Computed values

PET-MAD-S 1.6 (machine-learned potential) run on KAgCl2 (P-3m1) finished: ΔEf = -1.4 eV atom⁻¹
r2SCAN+D3(BJ) run on BiSbTe3 (R3m) finished: ΔEf = -0.2 eV atom⁻¹
DFT-PBE run on In3Pt2CoSm3 (P-6) finished: ΔEf = -0.7 eV atom⁻¹
vdW-DF2 run on MoW (I41/amd) finished: ΔEf = 0.0 eV atom⁻¹
DFT (LDA) run on AlGa3In2Sb6 (P3m1) finished: ΔEf = -0.1 eV atom⁻¹
DFT-PBE run on SnMgK2O4 (F-43m) finished: ΔEf = -1.7 eV atom⁻¹
DFT-PBEsol run on YScO3 (R32) finished: ΔEf = -3.6 eV atom⁻¹
DFT (LDA) run on Zn3SnS4 (Pm) (remark: doubtful: it relaxed to a cell whose proportions differ from the given one's by over 8%) finished: ΔEf = -0.6 eV atom⁻¹
DFT-PBEsol run on ZrY2Ba (P-6m2) finished: ΔEf = 0.2 eV atom⁻¹
DFT-r2SCAN run on Ti3GeO8 (P4/mmm) finished: ΔEf = -2.5 eV atom⁻¹
DFT-PBE run on Nb2Si2CGe3 (Amm2) finished: ΔEf = 0.5 eV atom⁻¹
MACE-MPA-0 (machine-learned potential) run on Al3Ga2CuO8 (P1) (remark: doubtful) finished: ΔEf = -2.4 eV atom⁻¹
DFT-PBE run on RbAgCl2 (P-3m1) finished: ΔEf = -1.2 eV atom⁻¹
MACE-MPA-0 (machine-learned potential) run on Mg2GeZnO4 (Amm2) finished: ΔEf = -1.9 eV atom⁻¹
PBE+U run on Co2Na14O9 (P-3) finished: ΔEf = -1.5 eV atom⁻¹
DFT-PBEsol run on AlGaCdSe4 (I-4) finished: ΔEf = -0.7 eV atom⁻¹
DFT-PBEsol run on TaW2N3 (Immm) finished: ΔEf = -0.3 eV atom⁻¹
TPSS run on Nb2Se5 (P2/m) (remark: doubtful: it includes the strain energy of another functional's geometry) finished: ΔEf = -0.4 eV atom⁻¹
MACE-MPA-0 (machine-learned potential) run on WNb4C2N3 (P-6m2) finished: ΔEf = -0.7 eV atom⁻¹
DFT-r2SCAN run on AlInN2 (P3m1) (remark: doubtful: it includes the strain energy of another functional's geometry) finished: ΔEf = -0.7 eV atom⁻¹
PW91 run on Ti8Al2C3N3 (P-3m1) (remark: doubtful: it includes the strain energy of another functional's geometry) finished: ΔEf = -1.2 eV atom⁻¹
DFT-PBE run on InMn4Cr (P63mc) finished: ΔEf = 0.2 eV atom⁻¹
DFT-PBEsol run on CuK2F4 (Fmmm) (remark: not the ground state) finished: ΔEf = -2.3 eV atom⁻¹
DFT-r2SCAN run on Pd2SrGe2 (I4/mmm) finished: ΔEf = -0.7 eV atom⁻¹